Formula  Space group  Theory  Remark  Conduction-band effective mass [mₑ]
In₂Sr₂O₅  I-42m  HLE16  -  0.41
RhLaTe  F-43m  OFR2  -  0.37
aluminum orthoniobate  F-43m  DFT-LDA  -  2.26
Sr₂C₃  Pnnm  GLLB-SC  doubtful  0.63